{"compound": "monoclinic zirconium oxide", "system": "Co substituting for Zr", "method": "DD-RSH-CAM", "nearest-neighbour Co–O distance, charge state +3 [Å]": 1.77, "off-centre displacement of the Co atom at charge +3 [Å]": 0.64, "nearest-neighbour Co–O distance, charge state +2 [Å]": 1.82, "off-centre displacement of the Co atom at charge +2 [Å]": 0.44, "nearest-neighbour Co–O distance, charge state 0 [Å]": 1.85, "off-centre displacement of the Co atom at charge 0 [Å]": 0.36}